Computed values

Compound & Symmetry & Method & Volume [A^3/atom] \\
\hline
IrCuAl$_{2}$ & Cmme & PBE & 13.6 \\